First-principles data

Crystal & System & Functional & Remark & EB(Zn 2p3/2) (adsorbate-free surface E_vac = 0, calibrated to one experimental line) [eV] \\
\hline
(0001) face of wurtzite-structure ZnO after hydroxylation, carrying 5.6 OH bridges per nm² & surface Zn atom (bonded to 3 O, and to O of the adsorbate; 1.3 Å below the adsorbate-free surface's top heavy atom; one of 2 alike) beside the adsorbed product of the step OH* + H2O2 → OOH* + H2O, coverage = 0.92/nm2 & HSE06 ΔSCF on r2SCAN+rVV10 geometries & the slab has an unscreened polarization field; the slab's own field lowers the top's lines by roughly 0.2 eV against the substrate's; its calibration, in a metal, may not carry over; the product may have lower forms & 1024.22 \\